Simulation summary

crystal & symmetry & theory & result \\
\hline
Au3Ba2PtSn4 & P-4m2 & r²SCAN & states at Fermi level with spin-orbit coupling 0.48 per eV per atom \\
Ta2PtCu & Pmm2 & r²SCAN & states at Fermi level with spin-orbit coupling 0.65 per eV per atom; cohesive energy with spin-orbit coupling 6.34 eV/atom \\
Co14IrPt & P4/mmm & r²SCAN & states at Fermi level with spin-orbit coupling 0.76 per eV per atom; cohesive energy with spin-orbit coupling 4.77 eV/atom \\
Li2Mg2PdPtSn2 & P-4m2 & r²SCAN & states at Fermi level with spin-orbit coupling 0.27 per eV per atom \\
As2BiSr2 & P4/mbm & r²SCAN+rVV10 & states at Fermi level with spin-orbit coupling 0.60 per eV per atom \\
La2PdSn2 & C2/m & r²SCAN & states at Fermi level with spin-orbit coupling 0.54 per eV per atom \\
Ir5SiTi2 & Pbam & r²SCAN & states at Fermi level with spin-orbit coupling 0.29 per eV per atom; cohesive energy with spin-orbit coupling 6.63 eV/atom \\
TaCoB3 & Cmcm & r²SCAN & states at Fermi level with spin-orbit coupling 0.24 per eV per atom; cohesive energy with spin-orbit coupling 6.69 eV/atom \\